LaCoGe2 (space group R-3m), element: Co by r²SCAN, with a core hole → mean Co 2p3/2 core-level binding energy from core-hole calculations 777.71 eV, range of Co 2p3/2 core-level binding energies across sites 0.00 eV